a-SiO2 with a surface OH coverage of 4.1 per nm², reaction O-H* + HfCpCl3 → O-Hf(C5H5)Cl2* + HCl (HfCpCl3 = trichloro(cyclopentadienyl)hafnium) at a full inhibitor layer of (dimethylamino)trimethylsilane (bound by SiMe3(NMe2) + H* → SiC3H9* + C2H7N; 2.8 per nm²), less one molecule per cell,, lateral cell area: 1.45 nm²; r²SCAN+rVV10 (remark: one patch of a glass that a learned potential made; the slab has a lower form); Bader charge of the reacting O atom at the transition state: -1.50 e; Bader charge of the reacting H atom at the transition state: 0.48 e; Bader charge of the reacting Hf atom at the transition state: 2.41 e; Bader charge of the reacting Cl atom at the transition state: -0.50 e